Sn3Ge4 (C2/m), (100) surface, 14.1 Å film, hydrogen-capped by r2SCAN → distance between the film's outermost nuclei other than H 13.39 Å, shortest distance between two atoms other than H 2.443 Å
(001) SiSn surface (Fmmm), d_slab = 16.4 Å, hydrogen termination by r2SCAN → distance between the film's outermost nuclei other than H 14.62 Å, shortest distance between two atoms other than H 2.422 Å
(100) SnGe4Si surface (I-4m2), d_slab = 8.2 Å, hydrogen termination by HSE06 → distance between the film's outermost nuclei other than H 6.232 Å, shortest distance between two atoms other than H 2.394 Å
(010) Si2GeSn surface (Fmm2), d_slab = 14.5 Å, hydrogen termination by r2SCAN → distance between the film's outermost nuclei other than H 13.23 Å, shortest distance between two atoms other than H 2.390 Å
4H-SiC (P63mc), (10-10) surface, 8.0 Å film, hydrogen-capped by r2SCAN → distance between the film's outermost nuclei other than H 7.073 Å, shortest distance between two atoms other than H 1.871 Å
(110) GeSi2 surface (I41/amd), d_slab = 8.3 Å, hydrogen termination by HSE06 → distance between the film's outermost nuclei other than H 6.862 Å, shortest distance between two atoms other than H 2.337 Å
Sn3GeSi2 (Cm), (010) surface, 4.2 Å film, hydrogen-capped by r2SCAN → distance between the film's outermost nuclei other than H 2.362 Å, shortest distance between two atoms other than H 2.378 Å
(110) Ge3Si surface (I-42d), d_slab = 4.0 Å, hydrogen termination by HSE06 → distance between the film's outermost nuclei other than H 1.972 Å, shortest distance between two atoms other than H 2.384 Å
(100) Sn3Ge2Si surface (I-4m2), d_slab = 4.3 Å, hydrogen termination by r2SCAN → distance between the film's outermost nuclei other than H 2.144 Å, shortest distance between two atoms other than H 2.578 Å
(001) SiGe surface (P4122), d_slab = 4.2 Å, hydrogen termination by PBEsol → distance between the film's outermost nuclei other than H 2.736 Å, shortest distance between two atoms other than H 2.334 Å
(0001) elemental tin surface (P63/mmc), d_slab = 15.1 Å, hydrogen termination by r2SCAN → distance between the film's outermost nuclei other than H 12.21 Å, shortest distance between two atoms other than H 2.823 Å
(311) diamond cubic elemental silicon surface (Fd-3m), d_slab = 9.8 Å, hydrogen termination by HSE06 → distance between the film's outermost nuclei other than H 8.564 Å, shortest distance between two atoms other than H 2.344 Å
(010) SnGe3 surface (Pmm2), d_slab = 13.7 Å, hydrogen termination by r2SCAN → distance between the film's outermost nuclei other than H 11.04 Å, shortest distance between two atoms other than H 2.431 Å
(001) GeSi3 surface (Pmmn), d_slab = 21.9 Å, hydrogen termination by HSE06 → distance between the film's outermost nuclei other than H 20.52 Å, shortest distance between two atoms other than H 2.344 Å
SnGe (Pmma), (001) surface, 18.5 Å film, hydrogen-capped by r2SCAN → distance between the film's outermost nuclei other than H 16.69 Å, shortest distance between two atoms other than H 2.543 Å
(100) ST12 germanium surface, d_slab = 8.9 Å, hydrogen termination by r2SCAN → distance between the film's outermost nuclei other than H 7.947 Å, shortest distance between two atoms other than H 2.445 Å